Calculated properties

Formula; Space group; Method; Heat of formation [eV/atom]
monoclinic PSe; C2/m; r2SCAN+rVV10; -0.01
Ti3TaGa2N2; P3m1; r2SCAN; -1.18
tetragonal Fe3Pt2; P4/mmm; r2SCAN; -0.27
tetragonal Sr2Pt4Ga3Bi; P-4m2; r2SCAN; -0.83
trigonal Co2RhIr2; P-3m1; r2SCAN; 0.03
tetragonal La4ZrAs5; I4; r2SCAN+rVV10; -1.68
hexagonal Ca2Pd6P3; P-62m; r2SCAN; -0.86
monoclinic Cu2Au5Zn5; C2/m; r2SCAN; -0.17
monoclinic AcSCl; P21/c; r2SCAN+rVV10; -2.72
tetragonal SrCo4B4; P42/n; r2SCAN; -0.25
tetragonal MnCo5; P4/mmm; r2SCAN; -0.07
orthorhombic V3AlN; Cmcm; r2SCAN; -0.73
hexagonal SrGaGe; P-6m2; r2SCAN; -0.61
orthorhombic Fe5Pt6Ga; Immm; r2SCAN; -0.40
NiCrSbO6; P42nm; r2SCAN+U; -1.56
orthorhombic ordered Cs0.5Li0.5CuCl2; I222; r2SCAN+rVV10; -1.41
monoclinic RbKSiSe3; C2/m; r2SCAN+rVV10; -1.14
monoclinic Rb3NpCl7; Cm; r2SCAN+rVV10; -2.27
hexagonal Mn2Al5; P63/mmc; r2SCAN; -0.23
monoclinic Ni8Ge2Si; C2/m; r2SCAN; -0.25
orthorhombic Al2SnS4; Cccm; r2SCAN; -1.01
orthorhombic Ga5As3Se3; Pmm2; r2SCAN+rVV10; -0.55
C9H13EuN4O9; P-1; r2SCAN+rVV10; -0.77
rhombohedral Eu3GdAl8; R3m; r2SCAN; -0.47